Calculated properties

- FeCoNi3 (space group Cm): WC (remark: doubtful: it includes the strain energy of another functional's geometry) excess enthalpy over a mechanical mixture of C2/m Fe$_{2}$Ni$_{3}$ and C2/m Co$_{2}$Ni$_{3}$ -11.37 meV atom⁻¹